1. B4 zinc(II) oxide, Li_Zn–Cu_Zn complex, charge -1, spin 1/2, about Cs symmetry, nucleus: Zn with 4 O at 1.95 to 1.98 Å, 3.25 Å from the atom with the most spin: DFT-HSE06 (remark: the isotropic part lacks core polarization) ⁶⁷Zn Fermi contact parameter a 1.42 MHz, ⁶⁷Zn anisotropic hyperfine constant b (A∥ = a + 2b) 0.33 MHz
2. alpha-aluminium oxide [R-3c, no. 167], Zn_Al–C_O complex, charge 0, spin 1/2, about C1 symmetry, nucleus: Zn with 4 O at 1.93 to 2.11 Å, part of the defect, 2.46 Å from the atom with the most spin: DD-PBE0 on HSE06 geometries (remark: this charge is never the stable one; the isotropic part lacks core polarization) ⁶⁷Zn Fermi contact parameter a -1.13 MHz, ⁶⁷Zn anisotropic hyperfine constant b (A∥ = a + 2b) 3.39 MHz